Simulation summary

Crystal, Case, Functional, Remark, IAO partial charge on C in the ground state [e]
polar-face SiO₂/4H-SiC interface model 4, C atom (bonded to 1 H at 1.08 Å and 3 C at 1.64 to 1.65 Å; 0.9 Å from the defect's centre; 0.9 Å into the 4H-SiC from the interface at the Si face (0001) of 4H-SiC) at a regular C-C bond with added F (charge -1; 0.2 Å into the 4H-SiC from the interface at the Si face (0001) of 4H-SiC) in a stack, HSE, one small model of the interface; the passivant doesn't stay bonded at the defect, -0.10